Hf2ZrCN2 (space group I4/mmm) was studied in PET-OMat-S (machine-learned potential), where its heat of formation equals -1.6 eV atom⁻¹.
zinc metastannate (ZnSnO3) (space group C2/m, #12) (ε_[001] = -1.5%, uniaxial) was studied in rigid-ion Morse (force field), where its mean atomic volume equals 12 Å3/atom.
La4NiCd (space group F-43m, #216) was studied in DFT (PBE), where its highest spin moment of any atom equals 0.000 μB.
Li2InPb (space group Fm-3m, #225) was studied in PBE+D3, where its mean atomic volume equals 20 Å3/atom.
TaNb4C5 (space group C2/m) (+1.5% uniaxial strain along [010]) was studied in DFT (PBEsol), where its mean atomic volume equals 11 Å3/atom.
Measurements on SiO2 (amorphous) find an electron mass of 0.5 m_e (film, tunnelling effective mass, thermally grown thin oxide, Fowler-Nordheim tunnelling). Within DFT (PBEsol), orthorhombic tridymite (silica) (space group C2221, #20) is found to have an electron band mass of 0.55 m_0.
Within SCAN, MgPbO2 (space group Amm2, #38) is found to have a harmonic mean of the directional hole effective masses of 0.733 m_0.
Zn2STe (space group R3m) (+1.6% biaxial strain in the (0001) plane, other dimensions held) was studied in Stillinger-Weber (force field), where its frequency of the lowest Γ-point optical mode (negative values denote imaginary frequencies) equals 84.66 cm^-1.
In the lab, unstrained Ta2O5 (phase not stated) shows a band gap of 3.9 eV. Ta2O5 (space group Pmmn) (+2.25% uniaxial strain along [010]) was studied in DFT (PBEsol), where its calculated E_g equals 2.2 eV.
Co2Pd2Ni (space group R3m, #160) was studied in revTPSS, where its calculated E_g equals 0.0 eV.
Within r2SCAN meta-GGA, BaAs2 (space group P6/mmm) is found to have a heat of formation of -0.9 eV atom⁻¹.
Experimentally, Hf (P63/mmc) has a Debye temperature of 252 K (low-temperature value). Within MACE-MPA-0 (machine-learned potential), ω-hafnium is found to have a Θ_D (elastic) of 264.7 K.
Within PET-OMat-S (machine-learned potential), FeB-type titanium monosilicide is found to have a mean atomic volume of 15 Å3/atom.
MoCrB8 (space group C2/m, #12) was studied in PET-OMat-S (machine-learned potential), where its frequency of the lowest Γ-point optical mode (negative values denote imaginary frequencies) equals 227.5 cm^-1.
Within DFT (PBEsol), Zr2TiMoN4 (space group I-4m2, #119) (biaxially strained by -2% in the (001) plane) is found to have a mean atomic volume of 10 Å3/atom.
When CuInS2 (chalcopyrite, I-42d) is measured, the band gap is 1.5 eV (298 K). CuAu-type copper indium sulfide was studied in HSE03, where its calculated E_g equals 0.9 eV.